| compound | symmetry | system | theory | remark | formation energy per atom [eV/atom] |
|---|---|---|---|---|---|
| Ca$_{0.25}$Gd$_{0.75}$TiO$_3$ | Pnma, No. 62 | randomly mixed alloy | r2SCAN+U | - | -3.52 |
| Ba$_5$Ti$_4$MoO$_{15}$ | Cmmm, No. 65 | - | r2SCAN meta-GGA | - | -3.25 |
| CaMo$_{0.25}$V$_{0.75}$O$_3$ | Pnma, No. 62 | randomly mixed alloy | r2SCAN+U | - | -2.87 |
| Gd0.375Y0.625AlO3 | Pnma | random alloy | r2SCAN meta-GGA | - | -3.61 |
| Y5S7 | C2/m | - | r2SCAN meta-GGA | - | -2.40 |
| Mg$_4$W$_2$O$_9$ | C2/c, No. 15 | - | r2SCAN+U | - | -2.62 |
| LaRh$_{0.75}$V$_{0.25}$O$_3$ | Pnma, No. 62 | randomly mixed alloy | r2SCAN+U | - | -2.68 |
| Nd$_{0.762}$La$_{0.238}$AlO$_3$ | Pm$\bar{3}$m, No. 221 | randomly mixed alloy | r2SCAN meta-GGA | - | -3.57 |
| Nb3Si0.5B1.5 | P4/mbm | random alloy | r2SCAN meta-GGA | - | -0.68 |
| Mo$_{0.5}$Fe$_{0.5}$ | Im$\bar{3}$m, No. 229 | randomly mixed alloy | r2SCAN meta-GGA | - | 0.15 |
| CaAl$_{1.25}$V$_{0.75}$O$_4$ | Pnma, No. 62 | randomly mixed alloy | r2SCAN+U | - | -3.15 |
| Pb$_{0.061}$Hg$_{0.939}$Te | F$\bar{4}$3m, No. 216 | randomly mixed alloy | r2SCAN+rVV10 | The cell didn't keep the structure that is given, since its atoms moved up to 2.0 Å from their sites, so its values are those of a distorted form; The semilocal gap was 0.24 eV narrower at other k-points than at the end members' valleys, so the gap is too wide by about that | -0.16 |